First-principles data

crystal & system & functional & remark & bond length averaged over the stretching bonds [Å] \\
\hline
amorphous SiO$_2$ with 4.1 OH/nm² & band of the C-C stretch of CH3 bonded to C (mixed with the N-C stretch of CH2 bonded to C and N; the lower in wavenumber of 2 such; one mode per cell) at the reacting site before the step O-H* + (O)2Hf(NEtMe)2* → (O)3Hf(NEtMe)* + HNEtMe (earlier: Hf(NEtMe)4 binds at O-H and loses NEtMe as HNEtMe, then the grafted group loses NEtMe as HNEtMe to another O-H), 1.5 nm² surface cell & GGA-PBEsol & one small patch, and a learned potential made the glass & 1.522 \\